near-interface Ga vacancy, SiO$_{2}$ on the polar faces of GaN, interface 1: Ga-polar GaN(0001) against SiO$_{2}$, site 0.6 Å into GaN with 3 N and 1 O neighbours | r²SCAN (remark: one site in one model; a metastable level in HSE06; includes a wider rearrangement of the stack; the carrier is trapped on other atoms nearby; the same calculation in HSE06 missed its lab check) | (+2/+1) charge transition level above the VBM of GaN 0.16 eV
a Ga vacancy with added H near the interface of Al2O3 on GaN(0001), 3.4 Å into the GaN from interface 1, the Ga face, (0001), of GaN against Al2O3 | HSE06 (remark: one site in one model; one charge is only metastable; the defect moves or rebonds away from this site; includes a wider rearrangement of the stack; an unsure charge correction; this method missed its lab check) | (+5/+4) charge transition level above the VBM of GaN -0.29 eV
N vacancy complexed with H near the interface of coherently strained Al$_{0.25}$Ga$_{0.75}$N on GaN(0001), 1.6 Å into the Al0.25Ga0.75N from interface 2, the N face, (000-1), of GaN against Al0.25Ga0.75N | HISS (remark: one site in one model; a metastable level in HSE06; the same calculation in HSE06 missed its lab check) | (+1/0) charge transition level above the VBM of GaN 2.48 eV
V_N near the Si$_{3}$N$_{4}$/GaN interface on the polar faces of GaN, 2.2 Å deep in a-Si$_{3}$N$_{4}$ on N-face GaN (000$\bar{1}$), interface 2, 3 Si neighbours | HSE06 (remark: one site in one model; one charge is only metastable; not converged with the cell's size; this method missed its lab check) | (+1/0) charge transition level above the VBM of GaN 3.40 eV | thermodynamic transition level (+1/0), energy below the conduction band edge of GaN -0.19 eV | E(+1/0) − E$_{V}$, with E$_{V}$ of amorphous Si$_{3}$N$_{4}$ 3.06 eV | energy from the +1/0 transition level up to the amorphous Si$_{3}$N$_{4}$ CBM 1.39 eV
a Ga vacancy near the interface of pseudomorphic Al0.5Ga0.5N on GaN(0001), 4.2 Å into the GaN from interface 2, the N face, (000-1), of GaN against Al0.5Ga0.5N, at a site bonded to 4 N | TASK (remark: one site in one model; a metastable level in HSE06; the defect moves or rebonds away from this site; the same calculation in HSE06 missed its lab check) | (+3/+2) charge transition level above the VBM of GaN 0.44 eV
near-interface interstitial H atom in the HfO$_{2}$-on-GaN(0001) stack, interface 2: HfO$_{2}$ on the (000$\bar{1}$) N-terminated face of GaN, site 5.1 Å into the GaN, bonded to 1 N at q = +1, to 3 Ga at q = -1 | HISS (remark: one site in one model; one charge is only metastable; the same calculation in HSE06 missed its lab check) | (+1/0) charge transition level above the VBM of GaN 4.90 eV
a Ga vacancy near the interface of Al2SiO5 on GaN(0001), 6.1 Å into the GaN from interface 1, the Ga face, (0001), of GaN against Al2SiO5, at a site bonded to 4 N | TASK (remark: one site in one model; a metastable level in HSE06; the defect moves or rebonds away from this site; a broken-symmetry spin state; the same calculation in HSE06 missed its lab check) | (+2/+1) charge transition level above the VBM of GaN 0.58 eV